| Crystal | Space group | Functional | Density ρ [g/cc] | Average nearest-neighbour interatomic distance [Å] | a-axis length [Å] | Lattice parameter b [Å] | Lattice constant c [Å] | ∠(a, c) of the conventional cell [degrees] |
|---|---|---|---|---|---|---|---|---|
| Bi₂GaSbTe₆ | Cm, No. 8 | r²SCAN | 6.818 | 2.877 | 18.73 | 4.346 | 8.338 | 99.25 |